With r²SCAN, we obtain for a (10-10) slab of lead tin oxide Pb3SnO8 (space group No. 154) a VBM depth below vacuum of 7.46 eV.

With r²SCAN, we obtain for a (010) slab of lithium ruthenium oxide Li3RuO4 (space group No. 13) a VBM depth below vacuum of 5.15 eV.

Calculations on the (1-10) surface of MoSb2O6 (space group P-1) with r2SCAN+rVV10 yield a VBM depth below vacuum of 6.47 eV.

With r²SCAN, we obtain for the (0001) surface of MgHfO3 (space group R-3) a VBM depth below vacuum of 6.05 eV.

With r²SCAN, we obtain for a (001) slab of barium metavanadate (BaV2O6) (space group No. 21) a VBM depth below vacuum of 5.56 eV.

Calculations on a (100) slab of barium copper oxide BaCu2O2 (space group No. 141) with r²SCAN yield a VBM depth below vacuum of 3.41 eV.

Calculations on a (010) slab of lithium mercury iodide LiHgI3 (space group No. 36) with r2SCAN+rVV10 yield a VBM depth below vacuum of 6.66 eV.

Calculations on a (100) slab of barium yttrium sulfide BaY2S4 (space group No. 62) with r²SCAN yield a VBM depth below vacuum of 4.76 eV.

Calculations on the (112) surface of Ca2LaAgF8 (space group I4/mmm) with r²SCAN yield a VBM depth below vacuum of 6.12 eV.

With r²SCAN, we obtain for the (101) surface of Sr2CuTeO6 (space group I4/m) a VBM depth below vacuum of 5.05 eV.

With r²SCAN, we obtain for a (001) slab of CuIn3Sb2Te2 (space group No. 115) a VBM depth below vacuum of 5.42 eV.

Calculations on a (110) slab of calcium beryllium oxide CaBeO2 (space group No. 122) with r²SCAN yield a VBM depth below vacuum of 4.69 eV.

With r²SCAN, we obtain for a (010) slab of α-strontium pyrovanadate a VBM depth below vacuum of 7.40 eV.

Calculations on a (0001) slab of arsenic triselenide (As2Se3) (space group No. 166) with r2SCAN+D4 yield a VBM depth below vacuum of 5.40 eV.

Calculations on the (11-20) surface of TlZn3GaO6 (space group R3m) with r²SCAN yield a VBM depth below vacuum of 5.87 eV.

With r2SCAN+rVV10, we obtain for the (11-20) surface of ZnGaAsS (space group R3m) a VBM depth below vacuum of 5.44 eV.

Calculations on the (010) surface of CaZnSiO4·H2O (space group Cc) with r²SCAN yield a VBM depth below vacuum of 5.72 eV.

Calculations on a (0001) slab of corundum-type Mg4Nb2O9 with r²SCAN yield a VBM depth below vacuum of 5.69 eV.

Calculations on the (100) surface of Ba2In2Se5 (space group Pbca) with r2SCAN+rVV10 yield a VBM depth below vacuum of 5.07 eV.

Calculations on a (30-2) slab of ordered Mg0.4Zn0.6Se (space group No. 5) with r²SCAN yield a VBM depth below vacuum of 6.16 eV.

With r²SCAN, we obtain for the (10-14) surface of Ba2CuO2Cl (space group R-3m) a VBM depth below vacuum of 3.45 eV.

Calculations on a (001) slab of orthorhombic dicalcium silicide with r²SCAN yield a VBM depth below vacuum of 2.68 eV.

Calculations on a (111) slab of Tl2SeCl4 (space group No. 123) with r²SCAN yield a VBM depth below vacuum of 5.73 eV.

With r²SCAN, we obtain for a (110) slab of magnesium zinc nitride Mg2ZnN2 (space group No. 139) a VBM depth below vacuum of 4.46 eV.

Calculations on the (010) surface of KAuO2 (space group Pmmm) with r2SCAN+rVV10 yield a VBM depth below vacuum of 3.01 eV.

With r2SCAN+rVV10, we obtain for a (10-1) slab of K3SbO4 (space group No. 13) a VBM depth below vacuum of 4.18 eV.

With r2SCAN+rVV10, we obtain for a (010) slab of silver thiophosphate (Ag3PS4) (space group No. 31) a VBM depth below vacuum of 5.63 eV.

Calculations on a (010) slab of indium sulfide In4S3 (space group No. 58) with r2SCAN+rVV10 yield a VBM depth below vacuum of 5.21 eV.

Calculations on a (10-10) slab of potassium platinum carbide K2PtC2 (space group No. 164) with r²SCAN yield a VBM depth below vacuum of 1.93 eV.

With r²SCAN, we obtain for a (010) slab of SrLaMgRuO6 (space group No. 7) a VBM depth below vacuum of 5.02 eV.

With r2SCAN+rVV10, we obtain for a (0001) slab of yttrium indium telluride YInTe2 (space group No. 166) a VBM depth below vacuum of 3.88 eV.

With r²SCAN, we obtain for a (11-20) slab of ordered Cd0.5Zn0.5Te0.5S0.5 (space group No. 160) a VBM depth below vacuum of 5.12 eV.